Computed values

v2-sregTM gives Am1 I3 (P6₃/m) a net magnetization of 1.50 μB per atom.
HSE06 gives Cu3FeSe2S2 (P-42m) (2 + 2 superlattice) a net magnetization of 0.38 μB per atom.